Calculated properties

| Compound | Space group | Functional | Density [g/cm³] | Mean distance to the nearest neighbour [Å] | Lattice constant a [Å] | Lattice constant b [Å] | Lattice constant c [Å] | Β of the conventional cell [°] |
|---|---|---|---|---|---|---|---|---|
| Na2Li2RhO4 | C2/m | GGA-PBEsol | 3.797 | 2.004 | 10.57 | 3.142 | 7.608 | 128.3 |